Computed values

| Crystal | Case | Functional | Remark | Harmonic wavenumber [cm^-1] |
|---|---|---|---|---|
| α-cristobalite SiO2(101) with a single-silanol density of 4.9 nm⁻² | band of the C-O stretch of CO bonded to Ru (the lower in wavenumber of 2 such; one mode per cell) at the reacting site after the step O-H* + RuCpEt(CO)2 → O-Ru(C5H5)(CO)2* + C2H6, cell area 1.6 nm² | rev-vdW-DF2 | such values missed their lab check in r2SCAN+rVV10; the product may have lower forms | 1978 |